Computed values

When a (0001)-oriented surface of Ca4V2O9 (space group P-3c1, No. 165) (Ca termination above 3 O) is calculated with DFT (r2SCAN), the calculated gap at face is 2.36 eV.

When a (0 0 1)-oriented surface of weberite strontium pyroantimonate (a half-occupied layer of O termination above a half-occupied layer of Sr2Sb2, a half-occupied layer of O and O) is calculated with DFT (r2SCAN), the calculated gap at face is 0.66 eV.

We ran DFT (r2SCAN) on the (001) surface of BaRh2(P2O7)2 (space group P-1) (ending in O over O) and found that its calculated gap at face is 1.05 eV.

We ran DFT (r2SCAN) on a (0001)-oriented surface of BiScTeO6 (space group P-31c, No. 163) (a half-occupied layer of Bi termination above 3 O) and found that its calculated gap at face is 2.63 eV.